DFT results

Calculations on SrCa4P8 (C2/m, No. 12) with r²SCAN yield a square root of the a-axis mean-square displacement of Sr at 298 K of 0.104 Å, a root mean square displacement (RMSD) of Sr along the crystallographic b axis at 298 K of 0.090 Å, a square root of the c-axis mean-square displacement (MSD) of Sr at 298 K of 0.112 Å, a square root of the a-axis mean-square displacement of Ca at 298 K of 0.096 Å, a root mean square displacement (RMSD) of Ca along the crystallographic b axis at 298 K of 0.096 Å and a square root of the c-axis mean-square displacement (MSD) of Ca at 298 K of 0.097 Å.
With r²SCAN, we obtain for BiAlTeO6 (P312, No. 149) a square root of the c-axis mean-square displacement (MSD) of O at 298 K of 0.084 Å and a root mean square atomic displacement (O, ⊥ c, 298 K) of 0.076 Å.
Calculations on Ba6TeSe5 (C2/m) with r²SCAN+rVV10 yield a square root of the a-axis mean-square displacement of Se at 298 K of 0.111 Å, a root mean square displacement (RMSD) of Se along the crystallographic b axis at 298 K of 0.111 Å and a square root of the c-axis mean-square displacement (MSD) of Se at 298 K of 0.111 Å.
With r²SCAN, we obtain for Sc2Zr5O13 (R3, No. 146) a square root of the c-axis mean-square displacement (MSD) of Sc at 298 K of 0.097 Å, a root mean square atomic displacement (Sc, ⊥ c, 298 K) of 0.066 Å, a square root of the c-axis mean-square displacement (MSD) of Zr at 298 K of 0.060 Å, a root mean square atomic displacement (Zr, ⊥ c, 298 K) of 0.060 Å, a square root of the c-axis mean-square displacement (MSD) of O at 298 K of 0.077 Å and a root mean square atomic displacement (O, ⊥ c, 298 K) of 0.078 Å.
Calculations on CuMnVO4 (Cmcm, No. 63) with r²SCAN+U yield a square root of the a-axis mean-square displacement of V at 298 K of 0.073 Å, a root mean square displacement (RMSD) of V along the crystallographic b axis at 298 K of 0.073 Å, a square root of the c-axis mean-square displacement (MSD) of V at 298 K of 0.072 Å, a square root of the a-axis mean-square displacement of O at 298 K of 0.099 Å, a root mean square displacement (RMSD) of O along the crystallographic b axis at 298 K of 0.099 Å and a square root of the c-axis mean-square displacement (MSD) of O at 298 K of 0.088 Å.
Calculations on Cu2AlCrO4 (P-3m1, No. 164) with r²SCAN+U yield a square root of the c-axis mean-square displacement (MSD) of O at 298 K of 0.060 Å and a root mean square atomic displacement (O, ⊥ c, 298 K) of 0.068 Å.
Calculations on FeAlO3 (Pna21) with r²SCAN+U yield a square root of the a-axis mean-square displacement of Fe at 298 K of 0.063 Å, a root mean square displacement (RMSD) of Fe along the crystallographic b axis at 298 K of 0.064 Å, a square root of the c-axis mean-square displacement (MSD) of Fe at 298 K of 0.064 Å, a square root of the a-axis mean-square displacement of Al at 298 K of 0.059 Å, a root mean square displacement (RMSD) of Al along the crystallographic b axis at 298 K of 0.060 Å and a square root of the c-axis mean-square displacement (MSD) of Al at 298 K of 0.062 Å.
With r²SCAN, we obtain for LaY7O12 (C2/c, No. 15) a square root of the a-axis mean-square displacement of La at 298 K of 0.083 Å, a root mean square displacement (RMSD) of La along the crystallographic b axis at 298 K of 0.074 Å, a square root of the c-axis mean-square displacement (MSD) of La at 298 K of 0.075 Å, a square root of the a-axis mean-square displacement of Y at 298 K of 0.063 Å, a root mean square displacement (RMSD) of Y along the crystallographic b axis at 298 K of 0.064 Å and a square root of the c-axis mean-square displacement (MSD) of Y at 298 K of 0.063 Å.